Calculated properties

Within HSE06, a (100) slab of La2Rh2Pd (space group No. 127) (7.4 Å film) is found to have a density of states within about 0.2 eV of the Fermi level of 0.208 states/eV per atom.
Within PBEsol, a (10-10) slab of BaPt2CuGa4 (space group No. 166) (3.7 Å film) is found to have a density of states within about 0.2 eV of the Fermi level of 0.547 states/eV per atom.
Within r2SCAN, HfVAu4 (space group P4/mmm) is found to have a density of states within about 0.2 eV of the Fermi level of 0.466 states/eV per atom, a spin polarisation near the Fermi level of 34.75 % and a largest spin moment on one atom of 2.283 μB.
Within HSE06, a (001)-oriented film of BaRhIn2 (about 8 Å thick, with Al for the outermost In) is found to have a density of states within about 0.2 eV of the Fermi level of 0.187 states/eV per atom.
Within HSE03, a (110) slab of La5PtZn4 (space group No. 123) (5.2 Å film) is found to have a density of states within about 0.2 eV of the Fermi level of 1.112 states/eV per atom.
A (10-10) slab of HfZr2C3 (space group No. 164) (14.2 Å film) was studied in WC, where its density of states within about 0.2 eV of the Fermi level equals 0.360 states/eV per atom.
A (010) slab of Sc6Ir5Pt (space group No. 65) (13.3 Å film) was studied in HSE06, where its density of states within about 0.2 eV of the Fermi level equals 0.509 states/eV per atom.
The (110) surface of RuNi2Cu2Al5 (space group P4/mmm) (8.4 Å film) was studied in PBEsol, where its density of states within about 0.2 eV of the Fermi level equals 0.427 states/eV per atom.